Computed values

compound & system & method & remark & net Hf deposition per ALD cycle at 100 °C [atoms/nm²] & net Si deposition per ALD cycle at 100 °C [atoms/nm²] \\
\hline
thermal ALD of HfSi on Si-terminated HfSi(210) (axes b < c < a) from Hf(N(CH3)2)3Cp, then Si2H6 & doses: 10 Pa for 2 s then 100 Pa for 10 s, with 5 s purges & a mean-field microkinetic model on rev-vdW-DF2 (worse than guessing on published processes) & this model missed its lab check; the model has no sink for the precursor's carbon, so any that stays limits growth; no growth of HfSi, with solid C favoured; that may be false, as this functional puts deposition too far uphill & 0.00 & 0.00 \\